Simulation summary

PBEsol predicts that manganese replacing indium (MnIn) in InAs (indium monoarsenide) (space group P3m1) (1 of 18 replaced) has a length of lattice vector a of 4.271 Å, a cell parameter along the c axis of 7.042 Å, a doped-site bond distance d_avg, averaged over the 4 nearest neighbours of 2.443 Å and a ΔV_atom/V_atom of -1.482 %.